Computed values

Within r2SCAN+U+rVV10, triclinic Y₃CuO₆(1-10) surface in P-1 is found to have a surface energy of 1.14 J m-2. hexagonal Ni₂TaSi(10-12) surface in P6₃/mmc (nonmagnetic calculation) was studied in PBEsol, where its surface energy equals 2.80 J m-2. rhombohedral NiV₃O₆(01-18) surface in R-3 was studied in r2SCAN, where its surface energy equals 1.19 J m-2. The (112) surface of CrTi2N3 in P4/nmm was studied in r2SCAN, where its surface energy equals 1.90 J m-2. Within r2SCAN+rVV10, monoclinic GdBi₇In₈S₂₄(110) surface in Cm is found to have a surface energy of 0.47 J m-2. monoclinic Zn₂₀Al₁₉Sb₃As₂₀S₁₈(001) surface in Cm was studied in r2SCAN, where its surface energy equals 0.75 J m-2. rhombohedral Ag₁₆BiTa₁₅O₄₈(10-14) surface in R-3 was studied in r2SCAN (remark: may be polar), where its surface energy equals 1.13 J m-2. monoclinic Ca₅V₂O₁₀(10-1) surface in P2₁/c was studied in r2SCAN+U, where its surface energy equals 0.70 J m-2. Within r2SCAN+rVV10, orthorhombic LiCuGaAlS₄(101) surface in P222₁ is found to have a surface energy of 0.74 J m-2. tetragonal Li₄YbMg₄(110) surface in I4/mmm was studied in r2SCAN, where its surface energy equals 0.54 J m-2. trigonal Zn₄ScTe₆(0001) surface in P-3m1 was studied in r2SCAN, where its surface energy equals 0.16 J m-2. Within r2SCAN+rVV10, the (0001) surface of NaTl4In5Se10 in R-3m (remark: may be polar) is found to have a surface energy of 0.70 J m-2.